optB88-vdW//rev-vdW-DF2 predicts that CHCHCCH* decomposition to C2H2* + CHC* on an Si-terminated IrSi(011) slab with axes labelled so that b < a < c (remark: not checked against measurements) has a reaction energy E_rxn, non-interacting separate adsorbates of 1.00 eV.

LAK on r2SCAN geometries gives an O atom (bonded to 1 Ga and 2 Zn at 1.82 to 1.99 Å) (the lower in coupling of 2 such) in a-Ga-Zn-O (cation ratio Ga:Zn = 2:1) (defect-free, quenched sample 1) (remark: such values missed their lab check; a learned potential made the glass) a ¹⁷O quadrupolar coupling constant C_Q of -3.86 MHz.

rev-vdW-DF2//r2SCAN+rVV10 predicts that the removal of one surface atom as Pt(g) on bare Pt(111) following oxygen adsorption, 11.2 × 10¹⁴ cm⁻² O added (0.80 nm² cell) (remark: not checked against measurements; a rebuilt layer, which a real surface needn't reach; an upper bound; r2SCAN+rVV10's magnetism here may be an artefact) has an E_rem, lowest value among the sites found, any ligands sourced from the surface of 6.15 eV.

harmonic free energies on r2SCAN+rVV10//rev-vdW-DF2 gives an adlayer of NH3 on Ru/Si-terminated CsCl-type RuSi(110) (0.97 nm² cell) (remark: not checked against measurements; rough, and ignores reactions) a coverage in equilibrium with 10 Pa of NH3 at 200 °C of 0.0 per nm², a coverage in equilibrium with 10 Pa of NH3 at 300 °C of 0.0 per nm² and a coverage in equilibrium with 10 Pa of NH3 at 400 °C of 0.0 per nm².

r2SCAN+rVV10 with HSE06 band edges predicts that interstitial N in 2H-MoSe2 (P63/mmc) (remark: not converged with the cell's size; a lower state may be missing) has a transition level ε(+/0) measured from the VBM of 0.22 eV and a transition level ε(+/0) measured down from the CBM of 1.17 eV.

r2SCAN meta-GGA gives O interstitial in amorphous In-Ga-O (In:Ga = 1:5) (at a site where it rests at charge 0 as a peroxide ion, with O bonded to Ga at 1.85 Å, Ga at 2.34 Å, and O bonded to Ga at 1.96 Å, In at 2.18 Å) (remark: a learned potential made the glass; not checked against measurements, and a related check on crystals missed; a single hole may be bound too weakly; one site in one model; includes a lasting rearrangement of the glass) a transition level ε(0/-) measured down from the CBM of 1.17 eV, a transition level ε(-/2-) measured down from the CBM of 1.41 eV, a transition level ε(0/-) measured from the VBM of 0.98 eV and a transition level ε(-/2-) measured from the VBM of 0.74 eV.

a mean-field microkinetic model on RPBE//rev-vdW-DF2 (worse than guessing on published processes) gives thermal ALD of NiSi2 on Si-terminated NiSi2(111) from Ni(acac)2, then SiH3Cl (doses: 10 Pa for 2 s then 100 Pa for 10 s, with 5 s purges, acac: acetylacetonate) (remark: this model missed its lab check; the model has no sink for the precursor's carbon, so any that stays limits growth; saturation is unsure, as dense layers rebuild the surface; no growth of NiSi2; that may be false, as this functional puts deposition too far uphill) a net growth per cycle (GPC) of Ni at 100 °C of 0.00 atoms/nm², a net growth per cycle (GPC) of Si at 100 °C of 0.00 atoms/nm², a net growth per cycle (GPC) of Ni at 200 °C of 0.00 atoms/nm², a net growth per cycle (GPC) of Si at 200 °C of 0.00 atoms/nm², a net growth per cycle (GPC) of Ni at 300 °C of 0.00 atoms/nm² and a net growth per cycle (GPC) of Si at 300 °C of 0.00 atoms/nm².

HSE06 (relaxed in HSE06) predicts that a water molecule taken up intact or as two OH groups by a loosely packed amorphous InGaZnO4 network of density 5.53 g/cm³ (at a site beside a void where it rests at charge 0 as two hydroxyls, with O bonded to Ga at 1.97 Å, Zn at 2.01 Å, and O bonded to Ga at 1.90 Å, Ga at 1.91 Å) (remark: a learned potential made the glass; not checked against measurements, and a related check on crystals missed; one site in one model; includes a lasting rearrangement of the glass) has an energy change on splitting the molecule into two hydroxyl groups of -0.28 eV.